Calculations on the gas-phase reaction [AlBr3]2 → 2 AlBr3 with a collision-limit estimate on r2SCAN-D4//PBE0-D3(BJ) (remark: not checked against measurements) yield a log10 of an upper bound on the high-pressure rate constant in s⁻¹ (200 °C) of 6.1, a log10 of an upper bound on the high-pressure rate constant in s⁻¹ (300 °C) of 8.4 and a log10 of an upper bound on the high-pressure rate constant in s⁻¹ (400 °C) of 10.0.

With PBEsol on HSE06 geometries, we obtain for a B–C defect pair (B_Si–C_Si) in low quartz (silica) (charge 0, spin 1/2, about C1 symmetry, nucleus: O with 1 Si at 1.66 Å, with the most spin) an isotropic ¹⁷O hyperfine coupling a of -20.3 MHz, an axial ¹⁷O hyperfine coupling b (A∥ = a + 2b) of -121 MHz, a quadrupole coupling eQVzz/h of ¹⁷O of -14.0 MHz and a net spin on the atom (in its Voronoi cell) of 0.840 electrons.

With detailed balance with unit sticking on r2SCAN+rVV10//rev-vdW-DF2, we obtain for SiHCl₃ on the Si-terminated (021) facet of TiSi₂ in the C49 structure (axis convention a < c < b) (remark: the same calculation in rev-vdW-DF2 missed its lab check on binding energies) a log10 of the desorption rate constant in s⁻¹ (200 °C) of 12.8, a log10 of the desorption rate constant in s⁻¹ (300 °C) of 13.3 and a log10 of the desorption rate constant in s⁻¹ (400 °C) of 13.6.

Calculations on an As–C defect pair (As_Si–Cᵢ) in diamond cubic silicon in Fd3̄m (lowest formation energy configuration for each q) with DFT (r2SCAN) yield a lowest principal value of the elastic dipole (positive if it expands the crystal) (charge 0) of -3.7 eV, a middle principal value of the elastic dipole (positive if it expands the crystal) (charge 0) of 4.0 eV and a highest principal value of the elastic dipole (positive if it expands the crystal) (charge 0) of 15.7 eV.

With ωB97M-V//ωB97X-D3(BJ), we obtain for CO⁺ formation by elimination of neutral Mo(C₆H₆)(CO) from gas-phase Mo(C₆H₆)(CO)₂⁺ (remark: not checked against measurements) a dissociation energy at 0 K of 9.45 eV.

With hybrid DFT (HSE06), we obtain for a N dopant on an O site in α-aluminum oxide in R3̄c (remark: the host's gap may be too narrow; not checked against measurements) a transition level above valence band (0/-1) of 2.93 eV and a transition level below conduction band (0/-1) of 5.18 eV.

Calculations on V_O near the a-SiO₂/a-InGaZnO₄ interface (in the amorphous InGaZnO₄, 0.8 Å away from interface 1) with DFT (r2SCAN) (remark: one site in one model; one charge is only metastable; the glass itself may hold the carrier; a lower structure may be missing; the same calculation in HSE06 missed its lab check) yield a transition level above valence band of amorphous InGaZnO4 (+2/0) of 2.21 eV.

Calculations on Ag on Ga's site in InGaZnO4 in P2/m (Ga and Zn ordered in rows, charge -1, spin 1/2, about Cs symmetry, nucleus: O with 1 Ga at 1.82 Å, 2 Zn at 1.92 to 2.13 Å and 1 Ag at 2.22 Å, 2.22 Å from the atom with the most spin, mean of 2 alike) with r2SCAN on HSE06 geometries (remark: in a test radical the isotropic part was over 25% off the all-electron value) yield an isotropic ¹⁷O hyperfine coupling a of -28.9 MHz and an axial ¹⁷O hyperfine coupling b (A∥ = a + 2b) of -12.1 MHz.

Calculations on [Cu(CH₂N₅)(OH)]- in aqueous media (linear, singlet, ligand bound by 1 ring N; ligand, in any protonation state: 5-aminotetrazolate) with ωB97M-V/SMD//B3LYP-D4 with no outer waters yield an intrinsic atomic orbital charge on Cu of 0.66 e, an intrinsic atomic orbital charge on the 5-aminotetrazolate ligand of -0.83 e, an intrinsic atomic orbital charge on the hydroxide ligand of -0.82 e and an intrinsic atomic orbital charge on the most positive H of 0.369 e.

With scalar-relativistic LDA, we obtain for an isolated neutral Mo–Pb atom pair (state: lowest found, energy reference: free atoms) (remark: not checked against measurements; lacks spin-orbit coupling, which matters here) an interaction energy (1.8 Å apart) of 8.376 eV, an interaction energy (2 Å apart) of 1.611 eV, an interaction energy (2.2 Å apart) of -1.121 eV, an interaction energy (2.4 Å apart) of -2.050 eV and an interaction energy (2.6 Å apart) of -2.412 eV.

Calculations on an O atom (bonded to 2 In, 1 Ga and 1 Zn; 3.67 Å from the defect) at interstitial H (charge -1; as a hydroxyl; nearest metals Zn at 2.5 Å, Zn at 2.5 Å, In at 2.6 Å, In at 2.9 Å and In at 3.0 Å) in amorphous In-Ga-Zn oxide (In:Ga:Zn = 4:2:3) with DFT (r2SCAN) (remark: not checked against measurements; a learned potential made the glass; it may ionize in a larger cell; metals trap two of the electrons, and in HSE06 such forms are almost never as stable as charge +1; without the cell's charged background, about 0.2 eV higher per unit of positive charge; with the core hole its sign may differ) yield an initial-state O 1s binding-energy shift (relative to its element's mean in the defect-free film) of 0.07 eV and an initial-state O 1s binding-energy shift (relative to the same atom without the defect) of 0.03 eV.

Calculations on the gas-phase reaction SnMe3(OiPr) → SnMe3 + OiPr with ωB97M-V//PBE0-D3(BJ) (remark: not checked against measurements) yield a bond dissociation enthalpy at 298 K of 347.8 kJ/mol, a Gibbs energy of reaction at 298 K and 1 bar of 296 kJ/mol, a Gibbs energy of reaction at 500 K and 1 bar of 258 kJ/mol and a Gibbs energy of reaction at 700 K and 1 bar of 220 kJ/mol.

With r2SCAN molecular dynamics, we obtain for the recoil ejection of C from the surface of bare 4H-SiC(11-20) (carbon at the very top of the slab, attached through 3 C–Si bonds, recoiling perpendicularly outward, 0 K, 1.07 nm² cell) (remark: not checked against measurements) an outward kinetic energy left to the C once it has escaped (estimated after a recoil of 10.97 eV) of 0.28 eV and an outward kinetic energy left to the C once it has escaped (estimated after a recoil of 13.18 eV) of 2.94 eV.

With hybrid DFT (HSE06), we obtain for an interstitial H atom in B3 aluminum phosphide (in the q = +1 charge state) (remark: rough, as an atom is too loosely held to be harmonic) a stretching force constant between H and P (the nearest P) of 18.0 eV/Å², a stretching force constant between H and Al (the nearest Al) of 1.2 eV/Å², a stretching force constant between H and Al (the 2nd nearest Al) of 0.3 eV/Å², a stretching force constant between H and P (the 2nd to 3rd nearest P) of 0.5 eV/Å² and a stretching force constant between H and Al (the 3rd to 4th nearest Al) of 0.0 eV/Å².

With transition-state theory on r2SCAN+rVV10, we obtain for the reaction HfCp(NMe2)3 → C11H22HfN3* + H* (by C-H scission; HfCp(NMe2)3 = (cyclopentadienyl)tris(dimethylamido)hafnium) at a full inhibitor layer of diethyl sulfide (bound by Et2S → C4H9S* + ½ H2; 2.7 per nm²), less one molecule per cell, on bare Cu(111) (1.48 nm² cell, gas at 10 Pa) (remark: not checked against measurements; an unconfirmed saddle; assumes that the H is carried off; with estimated vibrations) a log10 of the net rate per site in s⁻¹, ignoring competing reactions (150 °C) of 0.0, a log10 of the net rate per site in s⁻¹, ignoring competing reactions (250 °C) of -0.5 and a log10 of the net rate per site in s⁻¹, ignoring competing reactions (350 °C) of -0.8.

With ωB97X-D3(BJ), we obtain for gaseous TaOF3⁻ (doublet, anion of: trifluorooxotantalum) a Hirshfeld charge on the Ta atom of 0.50 e, a Hirshfeld charge on the O atom of -0.52 e, a least positive Hirshfeld charge on one F atom of -0.34 e, a most positive Hirshfeld charge on one F atom of -0.32 e, a Hirshfeld spin population on the Ta atom of 0.88 and a Hirshfeld spin population on the O atom of 0.02.

Calculations on B(ads) on Co(0001) with rev-vdW-DF2 yield a shortest bond from adsorbate B to surface Co of 1.88 Å.

Calculations on one Ar atom in H-containing amorphous SiBCN (8 at.% H, simulated as Si₂₈B₂₄N₅₄C₈H₁₀) (most favorable site in one cell, center to nearest glass atom 3.02 Å before insertion, shortest contact after insertion 3.02 Å for Ar–H, no thermal motion) with r2SCAN+rVV10 (remark: the glass is a bond-switching model) yield a harmonic wavenumber of the guest with the glass held still (highest mode) of 40 cm-1 and a harmonic wavenumber of the guest with the glass held still (2nd highest mode) of 30 cm-1.

With r2SCAN+rVV10, we obtain for the ligand transfer F* + GaCl3 → Cl* + GaFCl2, which hands Cl to a top Ga atom (originally bonded to 3 F and 2 O) on F-terminated β-Ga₂O₃(010) (11.6 F/nm²) (periodic surface cell, 1.37 nm² in area) (remark: not checked against measurements; the ligand ends on another atom; the surface is metastable, as it has a lower form) a reaction energy (from the separated reactants to the separated products) of 0.02 eV and a desorption energy of the gaseous product of 1.56 eV.

With optB88-vdW//rev-vdW-DF2, we obtain for the reaction Co(Cp)* → Co(cyclo[CCHCHCHCH])* + H* on Si-terminated CoSi2(111) (remark: this method puts whole depositions too far uphill) a reaction energy (each species adsorbed separately) of 0.54 eV.

With PBEsol on HSE06 geometries, we obtain for Cu on In's site in bixbyite In2O3 in Ia-3 (charge -1, spin 1/2, on the In site with 6 O at a mean 2.19 Å, about C2 symmetry, nucleus: Cu with 4 O at 1.99 to 2.17 Å, part of the defect and with the most spin) a net spin on the atom (in its Voronoi cell) of 0.627 electrons.

Calculations on O on C's site next to a vacancy of C in C in Fd-3m (charge -2, spin 1, about Cs symmetry, nucleus: O with 2 C at 1.40 Å, part of the defect, 2.39 Å from the atom with the most spin) with PBEsol on HSE06 geometries yield an isotropic ¹⁷O hyperfine coupling a of -10.6 MHz, an axial ¹⁷O hyperfine coupling b (A∥ = a + 2b) of -0.38 MHz, a quadrupole coupling eQVzz/h of ¹⁷O of -12.5 MHz and a net spin on the atom (in its Voronoi cell) of 0.023 electrons.

With r2SCAN+rVV10, we obtain for m-phase HfO₂ (P21/c), Mo dopant at 6.25% of cation sites, compensating cation vacancies at 3.12% of cation sites (zero external stress, random alloy modelled by one Hf₂₉Mo₂O₆₄ SQS) a density of 9.772 g/cm³ and an effective polar phonon frequency of 341 cm-1.

With DFT (r2SCAN), we obtain for the Cu(111)/Si-terminated 3C-SiC(111) coincidence interface containing O (solute occupying the most open Cu site, one per 0.72 nm², surface cells matched 13:9, rotated by 13.9°, SiC strained -1.4% and -1.4%) (remark: not checked against measurements; an idealized interface, with no sites tried inside the SiC; the solute relaxes over 1 Å off that site) a segregation energy from an interstitial site in bulk Cu (negative if bound) of -2.43 eV.